Calculated properties

With PBEsol, we obtain for MgScCuAg3 (R3m) a cell volume per atom of 17.5 Å³ per atom.
In experiments on HgI2 (red, P42/nmc), the highest zone-centre phonon is 144 cm⁻¹ (single crystal, B1g mode; some weaker modes not observed, Raman). Calculations on orthorhombic mercuric iodide (Cmc21) with MACE-MPA-0+D3(BJ) (machine-learned potential) (remark: without LO-TO splitting) yield a highest optical phonon frequency at Γ of 190 cm^-1.